Simulation summary

Formula  Symmetry  System  Functional  Remark  Result
Cu  Fm-3m  cleavage through a sheet of Pt on Cu sites in the (111) plane, 4.52 Pt per nm² or 1 per 4 primitive cells of the plane, neutral cell, cut between atomic planes 2.06 Å apart  r2SCAN+rVV10 on r2SCAN geometries  not checked against measurements  ideal work of separation to form two relaxed surfaces 3.67 J/m^2
TaN  P-6m2  cleavage on the (0001) plane, WC-type structure, cut between atomic planes 1.44 Å apart, with Ta outermost on one side and N on the other  r2SCAN meta-GGA  not checked against measurements; r2SCAN probably overstates the clean faces' magnetism  relaxed work of separation W$_{sep}$ in the 1×1 surface cell (both surfaces combined) 8.23 J/m^2; rigid decohesion energy (sum over both surfaces, no relaxation) 11.66 J/m^2; peak tensile stress in unrelaxed cleavage 94.2 GPa; critical opening δ$_c$ at peak cohesive stress 0.56 angstrom; rigid separation energy per cut bond 1.81 eV
Co  P63/mmc  cleavage through a sheet of Fe on Co sites in the (0001) plane, 4.78 Fe per nm² or 1 per 4 primitive cells of the plane, neutral cell, cut between atomic planes 1.98 Å apart  r2SCAN on rescaled PBEsol geometries  not checked against measurements  ideal work of separation to form two relaxed surfaces 4.43 J/m^2
aluminum  Fm$\bar{3}$m, #225  (111) cleavage through a layer of substitutional Os on Al sites, 3.63 Os atoms/nm² (1 per 4 primitive surface cells), charge-neutral supercell, cleaved between atomic layers 2.30 Å apart  PBEsol on rescaled r2SCAN geometries  not checked against measurements  ideal work of separation to form two relaxed surfaces 2.27 J/m^2
rhodium  Fm$\bar{3}$m, #225  (111) cleavage through a layer of substitutional Mg on Rh sites, 4.0 Mg atoms/nm² (1 per 4 primitive surface cells), charge-neutral supercell, cleaved between atomic layers 2.19 Å apart  r2SCAN meta-GGA  not checked against measurements  ideal work of separation to form two relaxed surfaces 4.29 J/m^2
SiO2  P3121  cleavage on the (0001) plane, α-quartz structure, cut between atomic planes 0.54 Å apart, with O outermost on both sides  r2SCAN meta-GGA  not checked against measurements; may depend on the slab's thickness; the slab may have begun to change phase, so it may depend on the thickness  relaxed work of separation W$_{sep}$ in the 1×1 surface cell (both surfaces combined) 1.202 J/m^2
silver  Fm$\bar{3}$m, #225  cleavage along the (100) plane, split where the atomic layer spacing is 2.05 Å  r2SCAN+rVV10 on r2SCAN geometries  not checked against measurements  relaxed work of separation W$_{sep}$ in the 1×1 surface cell (both surfaces combined) 2.55 J/m^2; rigid decohesion energy (sum over both surfaces, no relaxation) 2.57 J/m^2; maximum traction under rigid separation (estimated at the r2SCAN peak-traction opening) 14.3 GPa
titanium aluminide  P4/mmm, #123  cleavage along the (111) plane, CuAu-I type, split between planes spaced 2.31 Å apart, Ti and Al in the top layer of each half  RPBE on rescaled r2SCAN geometries  not checked against measurements; may be of another magnetic state  relaxed work of separation W$_{sep}$ in the 1×1 surface cell (both surfaces combined) 3.10 J/m^2; rigid decohesion energy (sum over both surfaces, no relaxation) 3.19 J/m^2; maximum traction under rigid separation (estimated at the r2SCAN peak-traction opening) 21.3 GPa
iron  Im$\bar{3}$m, #229  (110) cleavage through a layer of substitutional Ge on Fe sites, 4.55 Ge atoms/nm² (1 per 4 primitive surface cells), charge-neutral supercell, cleaved between atomic layers 1.97 Å apart  r2SCAN on rescaled PBEsol geometries  not checked against measurements  ideal work of separation to form two relaxed surfaces 4.41 J/m^2
titanium carbide  Fm$\bar{3}$m, #225  cleavage along the (311) plane, cut between atomic planes 0.65 Å apart, with C outermost on one side and Ti on the other, reconstructed in a cell of 5.30 × 6.12 Å at 107°  r2SCAN+rVV10 on r2SCAN geometries  not checked against measurements; may depend on the slab's thickness; r2SCAN probably overstates the clean faces' magnetism  relaxed work of separation W$_{sep}$ for the lowest-energy structure found with r2SCAN (both surfaces combined) 6.05 J/m^2
NaCl  Fm-3m  cleavage on the (111) plane, cut between atomic planes 1.62 Å apart, with Na outermost on one side and Cl on the other  r2SCAN+rVV10 on r2SCAN geometries  not checked against measurements; may depend on the slab's thickness; may be of another magnetic state  relaxed work of separation W$_{sep}$ in the 1×1 surface cell (both surfaces combined) 3.66 J/m^2; rigid decohesion energy (sum over both surfaces, no relaxation) 3.87 J/m^2
Ru  P63/mmc  cleavage through a sheet of Si on Ru sites in the (0001) plane, 3.95 Si per nm² or 1 per 4 primitive cells of the plane, neutral cell, cut between atomic planes 2.13 Å apart  RPBE on rescaled r2SCAN geometries  not checked against measurements; may be of another magnetic state  ideal work of separation to form two relaxed surfaces 4.30 J/m^2
cobalt aluminide  Pm$\bar{3}$m, #221  cleavage along the (111) plane, fracture surfaces ending in Al and Co layers respectively, originally 0.81 Å apart  PBEsol on rescaled r2SCAN geometries  not checked against measurements; may be of another magnetic state  relaxed work of separation W$_{sep}$ in the 1×1 surface cell (both surfaces combined) 5.98 J/m^2; rigid decohesion energy (sum over both surfaces, no relaxation) 6.16 J/m^2; maximum traction under rigid separation (estimated at the r2SCAN peak-traction opening) 36.4 GPa
L12 Al3Sc(111) / about 5 Å of melt-quenched TaN / L12 Al3Sc(111) junction  -  energy minimum of 3 small configurations, bottom-up stacking, close-packed rows parallel, lead orientations aligned  RPBE  the same calculation in r2SCAN missed its lab check; a learned potential made the glass; the film has reacted with the leads; the parted faces rebuild  relaxed work of separation at the weakest unrelaxed cut 1.95 J/m^2
tungsten disilicide  I4/mmm, #139  cleavage along the (001) plane, C11b-type, Si/Si cleavage, interplanar distance 1.32 Å at the cut  RPBE on rescaled r2SCAN geometries  not checked against measurements  relaxed work of separation W$_{sep}$ in the 1×1 surface cell (both surfaces combined) 4.70 J/m^2; rigid decohesion energy (sum over both surfaces, no relaxation) 4.76 J/m^2; maximum traction under rigid separation (estimated at the r2SCAN peak-traction opening) 34.3 GPa
magnesium oxide  Fm$\bar{3}$m, #225  cleavage along the (211) plane, stepped cleavage surface, 5.93 Å × 7.27 Å surface cell  r2SCAN meta-GGA  not checked against measurements  relaxed work of separation W$_{sep}$ for the lowest-energy structure found with r2SCAN (both surfaces combined) 4.60 J/m^2
platinum dialuminide  Fm$\bar{3}$m, #225  cleavage along the (110) plane, fluorite structure, cleaved between atomic layers 2.09 Å apart, both surfaces terminated by Pt and Al  PBEsol on rescaled r2SCAN geometries  not checked against measurements  relaxed work of separation W$_{sep}$ in the 1×1 surface cell (both surfaces combined) 3.02 J/m^2; rigid decohesion energy (sum over both surfaces, no relaxation) 3.11 J/m^2; maximum traction under rigid separation (estimated at the r2SCAN peak-traction opening) 20.4 GPa
AlIr  Pm$\bar{3}$m, #221  cleavage along the (100) plane, fracture surfaces ending in Al and Ir layers respectively, originally 1.50 Å apart  PBEsol on rescaled r2SCAN geometries  not checked against measurements  relaxed work of separation W$_{sep}$ in the 1×1 surface cell (both surfaces combined) 6.59 J/m^2; rigid decohesion energy (sum over both surfaces, no relaxation) 7.05 J/m^2; maximum traction under rigid separation (estimated at the r2SCAN peak-traction opening) 36.9 GPa
beryllium  P6$_3$/mmc, #194  cleavage along the (01$\bar{1}$2) plane, fracture between atomic planes initially 0.44 Å apart, faces reconstructed with lateral cell size 2.26 × 10.60 Å  r2SCAN+rVV10 on r2SCAN geometries  not checked against measurements  relaxed work of separation W$_{sep}$ for the lowest-energy structure found with r2SCAN (both surfaces combined) 4.76 J/m^2
Al2O3  R-3c  cleavage on the (01-12) plane, corundum-type structure, cut between atomic planes 1.35 Å apart, with O outermost on both sides  HSE06 on r2SCAN geometries  not checked against measurements  relaxed work of separation W$_{sep}$ in the 1×1 surface cell (both surfaces combined) 3.59 J/m^2
hcp Ru(0001) / about 10 Å of melt-quenched Ta / hcp Ru(0001) junction  -  lowest total energy among 3 small samples, stack order bottom → top, close-packed rows aligned parallel  DFT (PBEsol)  the same calculation in r2SCAN missed its lab check; a learned potential made the glass; the parted faces rebuild  relaxed work of separation at the weakest unrelaxed cut 4.94 J/m^2
lead sulfide  Fm$\bar{3}$m, #225  cleavage along the (100) plane, cleavage across an interplanar gap of 2.99 Å, exposing Pb and S atoms on each side  HSE06 on r2SCAN geometries  not checked against measurements; may depend on the slab's thickness  relaxed work of separation W$_{sep}$ in the 1×1 surface cell (both surfaces combined) 0.348 J/m^2
MgF2  P42/mnm  cleavage on the (001) plane, rutile-type structure, cut between atomic planes 1.52 Å apart, with Mg and F outermost on both sides  r2SCAN+rVV10 on r2SCAN geometries  not checked against measurements  relaxed work of separation W$_{sep}$ in the 1×1 surface cell (both surfaces combined) 2.58 J/m^2; rigid decohesion energy (sum over both surfaces, no relaxation) 3.20 J/m^2; maximum traction under rigid separation (estimated at the r2SCAN peak-traction opening) 22.4 GPa
barium titanate  P4mm, #99  cleavage along the (100) plane, tetragonal perovskite structure, cut between atomic planes 1.99 Å apart, with Ti and O outermost on one side and Ba and O on the other  HSE06 on r2SCAN geometries  not checked against measurements; in r2SCAN the structure is unstable, or nearly so, even before it's strained; may depend on the slab's thickness  relaxed work of separation W$_{sep}$ in the 1×1 surface cell (both surfaces combined) 2.01 J/m^2
niobium carbide  Fm$\bar{3}$m, #225  cleavage along the (211) plane, a cut that shares one atomic plane's atoms between the two sides, with C outermost on one side and Nb on the other  PBEsol on rescaled r2SCAN geometries  not checked against measurements; may be of another magnetic state; may depend on the slab's thickness  relaxed work of separation W$_{sep}$ in the 1×1 surface cell (both surfaces combined) 6.07 J/m^2
cadmium telluride  F$\bar{4}$3m, #216  cleavage along the (111) plane, stepped fracture surface, in-plane cell vectors of 9.27 and 9.27 Å at 60° to each other  HSE06 on r2SCAN geometries  not checked against measurements; may depend on the slab's thickness  relaxed work of separation W$_{sep}$ for the lowest-energy structure found with r2SCAN (both surfaces combined) 0.721 J/m^2
L12 Al3Sc(111) / about 10 Å of melt-quenched TiN / L12 Al3Sc(111) junction  -  the lowest in energy of 3 small samples, listed from the bottom up, close-packed rows parallel, the two leads twinned  r2SCAN meta-GGA  this method missed its lab check; a learned potential made the glass; the film has reacted with the leads; the parted faces rebuild; it has moments that may be an artifact  relaxed work of separation at the weakest unrelaxed cut 2.27 J/m^2
platinum  Fm$\bar{3}$m, #225  (111) cleavage with H occupying interstitial sites on the fracture plane, 3.72 H atoms/nm² (1 per 4 primitive surface cells), charge-neutral supercell, cleaved between atomic layers 2.27 Å apart  r2SCAN meta-GGA  not checked against measurements; a lower, probably false magnetic state was set aside  ideal work of separation to form two relaxed surfaces 2.70 J/m^2
iridium  Fm$\bar{3}$m, #225  cleavage along the (311) plane, split where the atomic layer spacing is 1.16 Å  r2SCAN+rVV10 on r2SCAN geometries  not checked against measurements  relaxed work of separation W$_{sep}$ in the 1×1 surface cell (both surfaces combined) 7.16 J/m^2; rigid decohesion energy (sum over both surfaces, no relaxation) 7.66 J/m^2; maximum traction under rigid separation (estimated at the r2SCAN peak-traction opening) 44.1 GPa
titanium disilicide  Fddd, #70  cleavage along the (011) plane, C54-type structure, setting with b < a < c, cleavage between layers 2.08 Å apart, mixed Ti/Si termination on both faces  r2SCAN+rVV10 on r2SCAN geometries  not checked against measurements; r2SCAN probably overstates the clean faces' magnetism  relaxed work of separation W$_{sep}$ in the 1×1 surface cell (both surfaces combined) 4.35 J/m^2; rigid decohesion energy (sum over both surfaces, no relaxation) 4.65 J/m^2; maximum traction under rigid separation (estimated at the r2SCAN peak-traction opening) 32.4 GPa
hafnium oxide  P2$_1$/c, #14  cleavage along the (001) plane, baddeleyite structure, axes a < b < c, β = 100°, cut between atomic planes 0.21 Å apart, with O outermost on both sides, reconstructed in a cell of 5.11 × 10.36 Å  r2SCAN meta-GGA  not checked against measurements  relaxed work of separation W$_{sep}$ for the lowest-energy structure found with r2SCAN (both surfaces combined) 3.38 J/m^2
boron nitride  F$\bar{4}$3m, #216  cleavage along the (110) plane, cleavage across an interplanar gap of 1.28 Å, exposing B and N atoms on each side  PBEsol on rescaled r2SCAN geometries  not checked against measurements  relaxed work of separation W$_{sep}$ in the 1×1 surface cell (both surfaces combined) 6.29 J/m^2; rigid decohesion energy (sum over both surfaces, no relaxation) 9.92 J/m^2; maximum traction under rigid separation (estimated at the r2SCAN peak-traction opening) 91.5 GPa